LiCaN (Pnma), -2% biaxial strain in the (001) plane | vdW-DF | volume: 14.5 Å³ per atom